r²SCAN+rVV10 run on CaAgBi₂ in No. 129 finished: minimum anti-site pair energy = 0.80 eV
r²SCAN+rVV10 run on ZrAsS in No. 71 finished: minimum anti-site pair energy = 3.92 eV
r2SCAN run on Na₂₃Ba₆Ag in No. 225 finished: minimum anti-site pair energy = 0.65 eV
r2SCAN run on HfCr2 in Fd-3m finished: minimum anti-site pair energy = 1.80 eV
PBEsol run on LaCuSi in No. 194, elements: metals finished: minimum anti-site pair energy = 0.58 eV
r2SCAN run on Ni₈Ir₂Ge in No. 12 finished: minimum anti-site pair energy = 0.09 eV
r2SCAN run on PdSnS in No. 198 finished: minimum anti-site pair energy = 3.01 eV
r2SCAN run on ZrIr2In7 in I4/mmm finished: minimum anti-site pair energy = 0.53 eV
r2SCAN run on SrOs₂B₂ in No. 139 finished: minimum anti-site pair energy = 3.55 eV
r²SCAN+rVV10 run on TlTaS₃ in No. 62 finished: minimum anti-site pair energy = 2.60 eV
r²SCAN+rVV10 run on Mg₂Ge₂As₃P in No. 5 finished: minimum anti-site pair energy = 1.23 eV
r2SCAN run on LaAl₄ in No. 139 finished: minimum anti-site pair energy = 3.06 eV
r2SCAN run on AgIn₃As₂Te₂ in No. 115 finished: minimum anti-site pair energy = 0.69 eV
r²SCAN+rVV10 run on Ag₂HgGeSe₂S₂ in No. 1, elements: metals finished: minimum anti-site pair energy = 0.16 eV
r2SCAN run on FeGa₄Al in No. 140 finished: minimum anti-site pair energy = 0.11 eV
r²SCAN+rVV10 run on AgGa₂PSe₂ in No. 119 finished: minimum anti-site pair energy = 1.15 eV